Calculated properties

hybrid DFT (HSE06) predicts that Ga2Se2Te (space group R-3m, No. 166) (ε_biax = +0.5% in the (0001) plane) has a density of states within about 0.2 eV of the Fermi level of 0.205 states/eV per atom.
DFT (r2SCAN) predicts that LaPd2Au4 (space group I4/mmm) (on the lattice of SrPd2Au4) has a mean distance to the nearest neighbour of 2.790 Å and a mean distance from the La site to its 20 nearest neighbours of 3.449 Å.
LAK gives BeCd3Se4 (space group I-42m, No. 121) (remark: doubtful: it includes the strain energy of another functional's geometry) a formation energy of -0.80 eV/atom.
DFT (PBEsol) predicts that BaMgAg2 (space group R-3m, No. 166) has a lowest optical phonon at the zone centre (negative if imaginary) of 64.92 cm⁻¹.
MACE-MPA-0 (machine-learned potential) gives TiMo2Al (space group F-43m, No. 216) (remark: without LO-TO splitting) a highest zone-center phonon frequency of 340 cm-1.
vdW-DF-cx gives RbBrF2 (space group R-3m, No. 166) (ε_biax = -2.25% in the (0001) plane) a lowest optical phonon at the zone centre (negative if imaginary) of 82.27 cm⁻¹.
Stillinger-Weber (force field) gives ZnHgS2 (space group Pmn21) a shear modulus (Hill average) of 23.80 GPa, a Young's modulus (Hill average) of 65.10 GPa, a highest zone-centre vibration of the computed cell of 537.5 cm⁻¹, an energy of mixing from ZnS and HgS in the P42/mnm structure of 19.48 meV/atom, a Poisson's ratio (Hill average) of 0.367 and a longitudinal speed of sound in a polycrystal of 4.517 km/s.
SG4 predicts that PtAu (space group P4/nmm, No. 129) has a density of states within about 0.2 eV of the Fermi level of 0.979 states/eV per atom, a mean Fermi velocity of 3.830 10⁵ m/s, a Drude plasma energy (mean over directions) of 5.885 eV, a Drude plasma energy (in the basal plane) of 6.337 eV, a Drude plasma energy (along c) of 4.857 eV and a resistivity times mean free path, ρλ (mean over directions) of 7.835 10⁻¹⁶ Ω m².
DFT (r2SCAN) gives CdIn4P4Se (space group R3m, No. 160) ([1-100], [11-20] shear strain component = +3.6%) a computed smallest direct gap of 0.744 eV.
MS-PBEl gives CaFeO4 (space group I41/a, No. 88) a net magnetic moment of 0.00 μB/atom.
HSE06+D3(BJ) predicts that AlInSi2S6 (space group Cm, No. 8) has a hole mass (harmonic mean over directions) of 0.921 m_e, a shear modulus (Hill average) of 25.23 GPa, a Young's modulus (Hill average) of 62.33 GPa, a highest zone-centre vibration of the computed cell of 604.0 cm⁻¹ and a Poisson's ratio (Hill average) of 0.235.
r2SCAN+rVV10 predicts that Ir2Cu2Pd (space group R-3m, No. 166) has a density of states within about 0.2 eV of the Fermi level of 0.718 states/eV per atom.
r2SCAN+rVV10 predicts that GeBi2Te4 (space group R-3m, No. 166) has a lowest optical phonon at the zone centre (negative if imaginary) of 29.88 cm⁻¹.
HISS gives Pd3InSn2 (space group Cmmm) a density of states within about 0.4 eV of the Fermi level of 0.221 states/eV per atom.
SevenNet-0 (machine-learned potential) gives PdNi3Si4 (space group Amm2, No. 38) (ε_biax = -1% in the (100) plane) a volume of 12.3 Å³/atom.
DFT (PBEsol) predicts that TaVPt2Al2 (space group P-4m2, No. 115) has a volume of 17.4 Å³/atom.